Calculated properties

When MeSH adsorbed on bare Ru(0001) (coverage 0.99 per nm², intact) is calculated with r²SCAN+rVV10 (remark: this method missed its lab check; at best metastable, as a reacted form is lower in r2SCAN+rVV10), the adsorption energy, defined as E(adsorbate/surface) − E(surface) − E(free adsorbate) is -1.80 eV.
We ran ωB97M-V//r²SCAN+rVV10 on HBr adsorbed on bare Si0.5Ge0.5(100), with buckled dimers (p(2×2)) (coverage 0.82 per nm², intact) (remark: the same calculation in r2SCAN+rVV10 missed its lab check; one random arrangement of the alloy; at best metastable, as a reacted form is lower in r2SCAN+rVV10) and found that its adsorption energy, defined as E(adsorbate/surface) − E(surface) − E(free adsorbate) is -0.29 eV.